Calculated properties

| crystal | system | functional | remark | result |
|---|---|---|---|---|
| the reaction Mo(HBr)NBr* → MoNBr* + HBr* on Mo/N-terminated β-Mo2N(001) | - | RPBE//rev-vdW-DF2 | this method puts whole depositions too far uphill | reaction energy relative to isolated adsorbed species, without coadsorbate interactions -0.24 eV |
| the aqueous conversion of [Zn(CH2N5)(OH)(H2O)2] (tetrahedral, singlet, ligand bound by 1 ring N) to [Zn(CH2N5)(OH)(H2O)4] (octahedral, singlet, ligand bound by 1 ring N) | balanced by liquid water; ligand, in any protonation state: 5-aminotetrazolate | ωB97M-V/SMD//B3LYP-D4 with 12 explicit outer waters and a learned potential's vibrations | not checked against measurements; unsure by about 10 kJ/mol | ΔG° at 25 °C 6.0 kJ mol⁻¹ |
| the gas-phase reaction RhCp(C2Me2)(CO) → RhCp(CO) + butyne | C2Me2: 2-butyne, butyne: 2-butyne | a collision-limit estimate on ωB97M(2)//PBE0-D3(BJ) | not checked against measurements; a ground state's spin is unsure | log10 k∞ (s⁻¹), upper bound, 200 °C -2.9; log10 k∞ (s⁻¹), upper bound, 300 °C 0.8; log10 k∞ (s⁻¹), upper bound, 400 °C 3.5 |
| gas-phase reaction Sr(NEtMe)2 → SrH(NEtMe) + MeN=CHMe | - | transition-state theory on r²SCAN-D4//PBE0-D3(BJ) | not checked against measurements; the saddle lies below the separated products | log10 k∞ (s⁻¹) at 200 °C 2.7; log10 k∞ (s⁻¹) at 300 °C 5.8; log10 k∞ (s⁻¹) at 400 °C 7.4 |
| Heusler Ni2TiGa | relaxed using the r2SCAN functional | LAK + Boltzmann transport with a constant mean free path | the same calculation in r2SCAN missed its lab check; the lattice has imaginary phonons at 295 K in one or more functionals; the mean Hall coefficient's sign depends on the scattering that is assumed | low-field ordinary Hall constant at 295 K (positive if hole-like) -0.143 ×10⁻¹⁰ m³/C |
| gas-phase ligand exchange Cu(iPr-amd) + Al(CH3)3 → Cu(CH3) + Al(iPr-amd)(CH3)2 | iPr-amd: N,N'-diisopropylacetamidinate | transition-state theory with Eckart tunneling on PW6B95-D3(BJ)//ωB97X-D3(BJ) | not checked against measurements; in ωB97M-V at 300 °C it's limited by collisions, so only an upper bound; overstated, as the saddle lies below the reactants | log10 of the bimolecular rate constant in cm³/(molecule·s) at 100 °C (high-pressure limit) -9.5; log10 of the bimolecular rate constant in cm³/(molecule·s) at 200 °C (high-pressure limit) -9.5; log10 of the bimolecular rate constant in cm³/(molecule·s) at 300 °C (high-pressure limit) -9.4; log10 of the bimolecular rate constant in cm³/(molecule·s) at 400 °C (high-pressure limit) -9.4 |
| gas-phase ion-pair formation e⁻ + Cu(thd) → Cu⁺ + thd⁻ + e⁻ | thd: 2,2,6,6-tetramethyl-3,5-heptanedionato | PBE0-D3(BJ)//ωB97X-D3(BJ) | not checked against measurements | thermodynamic threshold (T = 0 K) 8.50 eV |
| third transition state in the aqueous oxidation of the Ga-P bond of Ga(OH)2(H2O)-PH2 (a cluster model of GaP) by HO2⁻ | 3 further explicit waters, etchant at 1 mol/L, multistep oxidation; at this point: Ga-O forms, Ga-P breaks and 2 H transfers | B3LYP-D4/C-PCM | - | d(Ga–P) for the bond to the leaving group 2.588 Å; unsigned wavenumber of the imaginary mode 523 cm^-1; internuclear distance of the nascent Ga–O bond 1.986 Å; angle of the bond being formed to the leaving-group bond 85 deg |
| monoclinic β-Ga2O3 (C2/m) with 4.17% of the Ga atoms replaced by Sb (1.6×10²¹ cm⁻³) | periodic neutral impurity centers of C1h symmetry, 6 O in the first coordination shell, pristine r2SCAN lattice vectors, non-SOC calculation | r2SCAN | not checked against measurements; another form is close in energy, and other methods may prefer it | energy shift of the top of the valence band on doping, with the cores of the host atoms lined up -0.029 eV; retained spectral weight at the valence band maximum (VBM) 95 %; Sb share of the VB edge 0.2 % |
| SnO2 (P42/mnm) heavily doped with Nb to 1.7×10²¹ cm⁻³ (6.25% substitution of Sn) | periodic dopants in the neutral charge state, lattice vectors of the r2SCAN-relaxed undoped host, spin-orbit effects omitted | HSE06 on r²SCAN geometries | not checked against measurements | niobium character of the conduction band edge 6.5 %; CBM spin splitting (minority − majority) -0.023 eV |
| perovskite modification of LaGaO3 | Pnma, cell relaxed at zero pressure, pseudocubic frame with a ≤ b ≤ c | PBEsol | the same calculation in r2SCAN+rVV10 missed its lab check | soft-mode frequency ωs in the a direction 157 cm^-1; soft-mode wavenumber along b 154 cm^-1; soft-mode frequency along the c axis 154 cm^-1; soft-mode share of the a-axis lattice permittivity 0.15; relative contribution of the soft mode to the lattice dielectric constant along b 0.23; fractional soft-mode contribution to ε_ion along c 0.23 |
| h-boron nitride | point defect K(i) | r²SCAN+rVV10 with HSE06 band edges | a lower state may be missing; a further charge may be stable | most positive thermodynamically stable charge state 1 e; lowest value of q among the stable charge states 0.00 e |
| H2O2 oxidation of the Ge–Ge linkage of Ge(GeH3)2F-GeH3 (a molecular model of germanium) in water | multistep oxidation in 1 M etchant with 3 extra explicit solvent waters | r²SCAN-D4/SMD//B3LYP-D4 | this method missed its lab check; ωB97M-V's barriers for Ge and SiGe are far above those from measured etch rates | Gibbs free energy of activation ΔG‡ at 25 °C for the greatest climb from the reactants or any previously reached minimum 88.5 kJ mol⁻¹; log10 of the Eyring rate constant per bond (s⁻¹) at 25 °C and 1 M etchant -2.7 |
| amorphous In2O3 (a-In2O3) | O atom (bonded to 4 In at 2.08 to 2.39 Å), defect-free quenched configuration #4 | HSE06 on r²SCAN geometries | such values missed their lab check; a learned potential made the glass | C_Q (e²qQ/h) of ¹⁷O -1.03 MHz |
| Ca-doped polar orthorhombic ZrO2 (Pca2₁) with Ca on 3.12% of cation sites and charge-compensating vacancies on 1.56% of O sites | film orientation (001), biaxial strain +1%, one Zr31CaO63 SQS, switching path: uniform, via Pbcm, oxygen through the cation planes | r²SCAN+rVV10 | - | mean anion displacement relative to the cations 0.716 Å; mean effective charge of an anion over its switching displacement -2.03 e |
| beta-silicon nitride | point defect Pd(Si) | G0W0@r²SCAN + r²SCAN relaxation energies | less sure for a partly filled d or f shell; an unsure finite-size correction; the host's gap may be too narrow; not converged with the cell's size; not checked against measurements | transition level (3−/4−) above Ev 4.87 eV |
| intermediate formed when H2 oxidatively adds to Co(CO)3 in the gas phase to afford CoH2(CO)3 | doublet, with both the old and the new bonds | r²SCAN-D4//ωB97X-D3(BJ) | not checked against measurements | ΔH(298 K) relative to separated reactants -46.6 kJ mol⁻¹ |
| a shorted capacitor of polar (Pca21) HfO2 (001) between CoAl(110) electrodes | 8 cation planes thick, CsCl-type CoAl strained to fit the film, abrupt single-domain model, polarization counted from cubic fluorite, planes counted from the interface that the polarization points away from | r²SCAN+rVV10 | not checked against measurements; the electrode is strained by up to 7.3% | average atoms-in-molecules (AIM) charge per cation in cation layer 1 2.54 e; average atoms-in-molecules (AIM) charge per cation in cation layer 2 2.66 e; average atoms-in-molecules (AIM) charge per cation in cation layer 3 2.66 e; average atoms-in-molecules (AIM) charge per cation in cation layer 4 2.66 e; average atoms-in-molecules (AIM) charge per cation in cation layer 5 2.66 e; average atoms-in-molecules (AIM) charge per cation in cation layer 6 2.66 e |
| gaseous SiF3(OH) | name: trifluoro(hydroxy)silane | binary-encounter-Bethe (BEB) theory on Hartree-Fock orbitals with an ωB97M-V threshold | not checked against measurements | σ_ion (total, electron impact, 200 eV) 5.87 Å²; σ_ion (total, electron impact, 500 eV) 3.90 Å²; σ_ion (total, electron impact, 1000 eV) 2.49 Å² |
| C2H4(ads) on RuAl(100) with Al termination | - | detailed balance with unit sticking on optB88-vdW//rev-vdW-DF2 | the same calculation in rev-vdW-DF2 missed its lab check on binding energies | lg(k_des/s⁻¹) at T = 200 °C 6.0; lg(k_des/s⁻¹) at T = 300 °C 7.8; lg(k_des/s⁻¹) at T = 400 °C 9.1 |
| 4H-silicon carbide | point defect Mg(Si), 4H polytype, charge 0, spin 1, on the quasi-cubic site of Si, about Cs symmetry, nucleus: C with 4 Si at 1.88 to 1.90 Å, 5.47 Å from the atom with the most spin, mean of 2 alike | PBEsol on HSE06 geometries | - | A_iso(¹³C) 3.20 MHz; b(¹³C) (where A∥ = a + 2b) 4.28 MHz; site spin magnetisation (Voronoi-cell integration) 0.082 electrons |
| amorphous MoO3 slab with a surface OH density of 4.1 per nm², modeling the native oxide on molybdenum | reaction MoCl5 → MoCl4* + Cl* at a full inhibitor layer of aniline (bound by aniline + OH* → C6H6N* + H2O; 2.7 per nm²), less one molecule per cell,, in-plane cell area 1.46 nm² | HSE06-D3(BJ)//r²SCAN+rVV10 | not checked against measurements; one patch of a glass that a learned potential made | energy change of reaction from isolated reactants to adsorbed products -2.06 eV |
| bare W(110) | Mo atom (in Cl2Mo; bonded to 2 Cl, and to 4 W of the surface) of reacted MoCl5 (split into Cl2Mo (on W) and 3 × Cl (on W)), coverage 0.88 per nm² | r²SCAN+rVV10 | other products may be lower | bond length d(Mo-Cl) 2.37 Å; shortest Mo–W bond length to the surface 2.50 Å; longest Mo–W bond length to the surface 2.95 Å; z coordinate relative to the highest non-hydrogen atom of the slab without adsorbate 2.0 Å |
| α-cristobalite SiO2(101) with 4.9 single silanols per nm² | reaction O-Hf(C5H5)(NMe2)2* + O3 → O-Hf(C5H5)(NMe2)(NMeCH2-OOOH)* (oxidant's insertion; following O-H* + HfCp(NMe2)3 → O-Hf(C5H5)(NMe2)2* + HNMe2; the grafted Hf is bonded to one O of the surface), 1.63 nm² cell | r²SCAN+rVV10 | - | ZPE correction to the transition state energy, referenced to the separated reactants -0.03 eV; zero-point vibrational energy (ZPVE) correction to the reaction energy of the product relative to the separated reactants 0.15 eV |
| amorphous InGaZnO4 with 6.9 OH per nm² | N atom (in H8NSi3; bonded to 3 Si) of reacted trisilylamine (split into H8NSi3 (on O) and H (on Ga)), coverage 0.86 per nm² | r²SCAN+rVV10 | one small patch, and a learned potential made the glass; the surface is metastable, as it has a lower form; other products may be lower | minimum bond distance r_min(N–Si) 1.73 Å; length of the longest nitrogen–silicon bond 1.74 Å; z coordinate relative to the highest non-hydrogen atom of the slab without adsorbate 1.7 Å |
| hexafluorobutadiene adsorbed on bare AlN(10-10) | coverage 1.08 per nm², reacted: split into 3 × F (on Al) and C4F3 (on Al and N), 3 C-F bonds opened | HSE06-D3//r²SCAN+rVV10 | not checked against measurements; other products may be lower | ΔE_ads, reactive, from the gas phase (exothermic < 0) -9.43 eV |
| amorphous In-Ga-Zn-O (In:Ga:Zn = 4:1:1) | O atom (neighbours In at 2.08 Å (which has 4 O), In at 2.11 Å (6 O), Zn at 2.11 Å (4 O), In at 2.25 Å (6 O); 2.93 Å from the defect) at an O vacancy holding one H (charge 0; as H on metal; the missing O was bonded to 3 In and 1 Ga; nearest metals In at 1.8 Å, In at 1.9 Å, In at 2.5 Å, In at 3.3 Å and In at 3.4 Å) | r2SCAN | a learned potential made the glass; it may ionize in a larger cell; this form is never the stable one in HSE06 | l = 0 component of the spin population in the atom's PAW augmentation sphere 0.007 electrons; l = 1 projected spin population in the atom's PAW augmentation sphere 0.079 electrons |
| Si2Cl6 adsorbed on hydroxylated monoclinic ZrO2(-111), with 4.5 bridging OH per nm² | coverage 0.75 per nm², intact | r²SCAN+rVV10 | partly dissociated, with a bond stretched by over 18%; a bond of the surface opens | shortest Cl(adsorbate)-Zr(surface) bond length 2.66 Å; shortest Si(adsorbate)-O(surface) bond length 1.73 Å; shortest O-H···Cl hydrogen bond length, from surface H to acceptor Cl 2.06 Å; largest change in Si–Cl bond distance upon adsorption 0.501 Å; largest-magnitude change in Si-Si bond length on adsorption (signed) 0.058 Å |
| entrance-channel complex for gas-phase formation of GeH3GeH3 from GeH4 and GeH2 by insertion | in the singlet electronic state | ωB97X-D3(BJ) | - | length of the Ge–H bond that is cleaved in the reaction 1.61 Å; Mayer bond order for the germanium–hydrogen bond that undergoes cleavage in the reaction 0.64; germanium–germanium distance for the bond formed by the reaction 2.97 Å; Ge–Ge Mayer bond order (bond formed in the reaction) 0.33; Ge–H distance (bond formed in the reaction) 1.82 Å; Mayer bond order of the new Ge–H bond made by the reaction 0.32 |
| elementary step AlH(CH3)2Cl* → AlH(CH3)2* + Cl* at the Al/Ir-terminated (110) surface of IrAl | - | RPBE//rev-vdW-DF2 | this method puts whole depositions too far uphill; a bond is so stretched that an adsorbate may be little more than its pieces | reaction energy relative to isolated adsorbed species, without coadsorbate interactions 0.14 eV |
| [Cu(CH2N5)(OH)(H2O)3] (solvent: water) | square pyramidal, doublet, ligand bound by 1 ring N; ligand, in any protonation state: 5-aminotetrazolate | B3LYP-D4/C-PCM with no outer waters | - | highest harmonic frequency 3837 cm^-1 |
| gaseous B(vinyl)3 | name: trivinylborane | ωB97M-V//ωB97X-D3(BJ) | not checked against measurements | vertical IP 9.78 eV; first adiabatic ionization energy 8.95 eV; EA_vert 0.42 eV; EA (adiabatic) 0.63 eV; VDE (anion) 0.66 eV |